DFT results

compound  space group  theory  shear modulus of elasticity [GPa]  E-modulus [GPa]  Poisson ratio (ν)  density [g/cm3]  bulk modulus (K) [GPa]  universal anisotropic index
In2Rh2O7  Fd-3m  r2SCAN  77.9  209  0.34  7.39  216  0.35
NbPd$_4$  I4/m, no. 87  r2SCAN  71.3  192  0.34  11.3  204  1.0
Y$_4$Rh$_2$Ir  R$\bar{3}$m, no. 166  r2SCAN  36.3  96.3  0.33  7.93  93.4  1.3
C$_{20}$H$_{14}$ClN  P$\bar{1}$, no. 2  r2SCAN+rVV10  3.8  10.2  0.33  1.40  9.7  5.9
Y$_2$IrPdIn$_4$  Amm2, no. 38  r2SCAN  37.0  98.6  0.33  8.87  96.4  1.5
Sr5B4TeO14  P4/mnc  r2SCAN  42.2  109  0.29  4.57  84.7  0.43
Rb2Ti4O9  C2/m  r2SCAN  37.0  95.3  0.29  4.01  66.0  2.6
AuScTe$_2$  Amm2, no. 38  r2SCAN+rVV10  34.0  87.2  0.28  8.24  61.0  1.2
Y$_2$IrCuGa$_4$  Amm2, no. 38  r2SCAN  57.7  147  0.27  8.26  104  0.69
TaNi$_5$Al$_4$  P4/mmm, no. 123  r2SCAN  79.9  210  0.31  7.94  187  1.8
LaMoAsO  P4/nmm, no. 129  r2SCAN  43.9  116  0.32  7.20  105  1.0
Ti3VGa2N2  P3m1  r2SCAN  123  297  0.21  5.97  170  0.04